DFT results

At the HISS level, Si dangling-bond defect backed by Ge, O and Si, one each, near the interface of HfO2/SiO2 on Si0.5Ge0.5(001) strained to Si (0.7 Å into the Si0.5Ge0.5 from interface 1, the upper (001) face of Si0.5Ge0.5 against SiO2, total charge +1, reaction: Si-H → bare Si + H in a nearby bond) (remark: one path at one site in one model; the same calculation in HSE06 missed its lab check) shows a reverse barrier of 0.94 eV.
According to RPBE//r2SCAN+rVV10, the etch step (*Ge)(*GeH)Ge(OH)2 + H2O(g) + H2O(g) → (*Ge)Ge(OH)3 + *GeH2 + H2O(g) (H2O breaking the Ge-Ge chain bond, with a second H2O as the proton's relay; once the site has reacted with 1 H2O) on (110)-oriented germanium in which every top surface atom carries one H atom (1.36 nm² cell) (remark: r2SCAN+rVV10 missed its lab check on barriers; a higher saddle may lie on the way; the saddle covers only a later part of the step; the saddle covers only part of the step) has a reverse barrier (from the adsorbed products) of 0.69 eV.
At the RPBE//r2SCAN+rVV10 level, the reaction O-H* + Si2Cl6 → O-Si(SiCl3)Cl2* + HCl (first ligand exchange; SiCl3 = trichlorosilyl) on (0001)-oriented α-Al2O3 with a hydroxylated surface, 15.3 bridge-bonded OH per nm² (1.37 nm² cell) (remark: r2SCAN+rVV10 missed its lab check on barriers; other bonds change too) shows a reverse barrier (largest rise from a minimum to a saddle) of 0.79 eV.
At the rev-vdW-DF2//r2SCAN+rVV10 level, the etch step *TiCl + HCl(g) → *TiCl-Cl + H (on 1 O) (HCl splitting its H-Cl bond; once the site has reacted with 1 HCl) on bare anatase TiO2(001) (1.28 nm² cell) (remark: not checked against measurements; a barrierless path may exist; a higher saddle may lie on the way; other bonds change too; the product isn't quite the equation's; the saddle covers only a later part of the step; the saddle covers only part of the step; the surface is metastable, as it has a lower form) shows a reverse barrier of 0.65 eV.
According to RPBE//r2SCAN+rVV10, the etch step ClF(g) → Cl (on the site's own Si) + F (on a further Si and a further Si), with the surface's Si-Si parted (the first reaction of ClF near the Si-Si dimer bond of (*Si)2(*SiF)SiF) on (100) silicon with a 2×1 dimer reconstruction and every dimer atom singly F-terminated (1.18 nm² cell) (remark: r2SCAN+rVV10 missed its lab check on barriers; another bond may react more easily) has a reverse barrier of 3.31 eV.
At the HISS level, a near-interface Si dangling bond with two Si and one O back-bonds at SiO2 on Si-strained Si0.75Ge0.25(001) (0.7 Å into the Si0.75Ge0.25 from interface 2, total charge +1, reaction: Si-H → H in one of that atom's back bonds) (remark: one path at one site in one model; the end is hardly a minimum; the same calculation in HSE06 missed its lab check) shows a reverse barrier of 0.03 eV.
At the r2SCAN+rVV10 level, the etch step (*N)2(*NH)Si(NH2) + HF(g) → (*N)(*NH)SiF(NH2) + *NH (HF breaking the Si-N back bond (to *N), with a neighbouring group of the surface as the proton's relay) on amorphous Si3N4 with 4.3 NH2 and 4.3 NH per nm² (at the Si that starts bonded to N at 1.71, N at 1.71, N at 1.81 and N at 1.85 Å, whose 1.85 Å bond breaks, 1.16 nm² cell) (remark: this method missed its lab check on barriers; a higher saddle may lie on the way; its edge-sharing tetrahedra may be unusually reactive; one patch of a glass that a learned potential made; one site of one small amorphous model; the saddle covers only a later part of the step; the saddle covers only part of the step; the surface is metastable, as it has a lower form) shows a reverse barrier of 2.24 eV.
According to r2SCAN+rVV10, the etch step (*O)SiF3 + ClF3(g) → *OClF2 + SiF4(g) (ClF3 breaking the last Si-O back bond; once the site has reacted with 2 HF) on α-cristobalite SiO2(101) surface with 4.9 single silanols/nm² (1.63 nm² cell) (remark: this method missed its lab check on barriers; a higher saddle may lie on the way; a lower path may exist; the saddle covers only a later part of the step; the saddle covers only part of the step) has a reverse barrier (from the adsorbed products) of 0.58 eV.
At the HSE06-D3(BJ)//r2SCAN+rVV10 level, the reaction O-H* + HfCl4 → O-HfCl3* + HCl (first ligand exchange) on hydroxylated monoclinic-phase ZrO2 (001), bridging OH site density 7.5 per nm² (1.07 nm² cell) (remark: r2SCAN+rVV10 missed its lab check on barriers; a higher saddle may lie on the way; a lower path may exist; the saddle covers only a later part of the step; the saddle covers only part of the step) shows a reverse barrier (from the adsorbed products) of 0.62 eV.
According to ωB97M-V//r2SCAN+rVV10, the reaction NH3(g) + H* → NH2* + H2(g) (exchange with a surface group; the molecule's H atom bonds to the surface group's H atom, and the rest of the molecule stays on the surface) at a surface In atom on otherwise clean (11-20)-oriented InN surface (1.40 nm² cell) (remark: not checked against measurements; a higher saddle may lie on the way; a lower path may exist; the barrier may be largely the molecule's release from another site; the saddle covers only a later part of the step; the saddle covers only part of the step) has a reverse barrier (from the adsorbed products) of 0.15 eV.
At the r2SCAN+rVV10 level, the reaction RuO4 → RuO3* + O* (dissociative adsorption) on adsorbate-free Al(111) (1.10 nm² cell) (remark: this method missed its lab check on barriers; a higher saddle may lie on the way; a lower path may exist; other bonds change too; the saddle covers only a later part of the step; the saddle covers only part of the step) shows a reverse barrier of 1.59 eV.
According to HSE06-D3(BJ)//r2SCAN+rVV10, the reaction CH3* + H* → CH4(g) (recombinative desorption) at facing atoms of two dimer rows (Si-CH3 and Ge-H) on otherwise clean Si(001)-2×1 (2.36 nm² cell) (remark: r2SCAN+rVV10 missed its lab check on barriers; a bare dimer is flat rather than buckled in some state; a spin crossing wasn't calculated; a structure isn't fully relaxed) has a reverse barrier (from the adsorbed products) of 1.12 eV.
At the HISS level, an O vacancy near the interface of HfO2/SiO2 on Si(110) (4.8 Å into the amorphous HfO2 from interface 2, the first interface of SiO2 with HfO2, total charge +1, reaction: H in the O vacancy → the vacancy + H on a nearby anion) (remark: one path at one site in one model; the products have a lower arrangement; not checked against measurements) shows a reverse barrier of 0.33 eV and a reaction energy (final less initial state) of 2.70 eV.
According to DFT-HSE06, a C dangling bond (backed by three Si) near the interface of SiO2 on the polar faces of 4H-SiC (model 2) (0.8 Å into the 4H-SiC from interface 2, the C face, (000-1), of 4H-SiC against SiO2, total charge 0, reaction: C• + H2 → C-H + H) (remark: one path at one site in one model; this method missed its lab check) has a reverse barrier of 0.27 eV.